| compound | space group | system | method | remark | result |
|---|---|---|---|---|---|
| Sc₂AsS | R-3m | substitutional La impurity at the Sc site (La_{Sc}), sublattice concentration 1/14 | GGA-PBEsol | - | DOS near E_F (about ±0.4 eV) 0.385 states/eV per atom |
| Co5Pd | P-3m1 | Ag substituting for Pd, 25% Ag | BEEF-vdW | - | DOS near E_F (about ±0.4 eV) 0.998 states/eV per atom; electron spin polarization in an energy window around E_F -66.28 %; cell spin magnetic moment 33.76 Bohr magnetons; maximum site-projected spin moment 1.822 Bohr magnetons |
| CrMn5Fe2 | I4/mmm | neutral Fe-on-Mn antisite (next to 2 Cr, 4 Fe and 6 Mn), 32-atom cell | r²SCAN+rVV10 | doubtful: the cell may not be fully relaxed | DOS near E_F (about ±0.4 eV) 0.840 states/eV per atom |
| NbWV₂O₈ | Cm | - | r²SCAN | - | DOS near E_F (about ±0.4 eV) 0.267 states/eV per atom; electron spin polarization in an energy window around E_F 88.36 %; maximum site-projected spin moment 1.720 Bohr magnetons |
| La₂Ir₃CuP₄ | C222 | substitutional Mn impurity at the Ir site (Mn_{Ir}) (4-fold site), sublattice concentration 1/9 | HSE | - | DOS near E_F (about ±0.4 eV) 0.261 states/eV per atom; electron spin polarization in an energy window around E_F 2.37 %; cell spin magnetic moment 4.417 Bohr magnetons; maximum site-projected spin moment 4.174 Bohr magnetons |
| skutterudite rhodium triphosphide | - | neutral Ar interstitial defect (Arᵢ), periodic cell with 32 atoms | r²SCAN | - | DOS near E_F (about ±0.4 eV) 0.117 states/eV per atom |
| WAlO₄ | Pmmm | - | GGA-PBEsol | - | DOS near E_F (about ±0.4 eV) 0.203 states/eV per atom |
| Ir | I4/mmm | As substituting for Ir, 1 in 36 | rev-vdW-DF2 | - | DOS near E_F (about ±0.4 eV) 0.978 states/eV per atom |